Formula & Symmetry & System & measured & Theory & Remark & Result \\
\hline
Al$_{5}$Co & I4/mcm, No. 140 & - & - & PBEsol & - & mean density of states in a window of roughly ±0.4 eV centred on E$_{F}$ 0.342 states/eV per atom; shear modulus (VRH average) 51.82 GPa; modulus of elasticity (Hill average) 134.0 GPa; C11 179.8 GPa; C12 53.12 GPa; C13 71.60 GPa \\
BaLaNaS3 & Cmcm & - & - & PET-OMat-S (machine-learned potential) & - & maximum zone-centre vibrational frequency of the computational cell 292.2 1/cm \\
NiSnF6 & R-3 & - & - & SCAN+rVV10 & - & total magnetic moment per atom 0.25 μB per atom \\
Ag2Au2Al & C2/m & - & - & r2SCAN & - & mean density of states in a window of roughly ±0.4 eV centred on E$_{F}$ 0.250 states/eV per atom; maximum zone-centre vibrational frequency of the computational cell 223.6 1/cm \\
FeIr$_{2}$Zr & P4/mmm, No. 123 & - & - & r2SCAN & doubtful: it relaxed to a cell whose proportions differ from the given one's by over 8% & total magnetic moment per atom 0.91 μB per atom \\
HfZrNb2Ge2 & I4mm & - & - & PBEsol & - & enthalpy of formation -0.72 eV atom⁻¹ \\
MoZnN$_{2}$ & P6$_{3}$/mmc, No. 194 & (10$\bar{1}$0) plane strained biaxially by -0.75% & - & LDA & - & volume 9.4 Å3/atom \\
Cs3Ag2AuCl6 & C2/m & - & - & r2SCAN & - & volume 49.2 Å3/atom \\
3R-tungsten disulfide & - & (0001) plane strained biaxially by +3% & unstrained WS2 (3R, R3m): smallest direct gap = 2.06 eV (77 K, A exciton transition energy, exciton binding not added) & LDA (VWN) & - & computed minimum direct band gap 1.458 eV \\
In$_{2}$CuPd & P4/mmm, No. 123 & - & - & LDA & - & mean density of states in a window of roughly ±0.2 eV centred on E$_{F}$ 0.279 states/eV per atom; avg. Fermi velocity v$_{F}$ 9.589 10⁵ m/s \\
ZnBe$_{3}$Se$_{4}$ & P$\bar{4}$3m, No. 215 & - & - & WC & doubtful: it includes the strain energy of another functional's geometry & ΔE$_{mix}$ vs. F$\bar{4}$3m ZnSe and F$\bar{4}$3m BeSe 22.86 meV/atom \\
Pt$_{3}$Cu$_{2}$ & P$\bar{3}$m1, No. 164 & - & - & optB88-vdW & - & mean density of states in a window of roughly ±0.2 eV centred on E$_{F}$ 1.389 states/eV per atom \\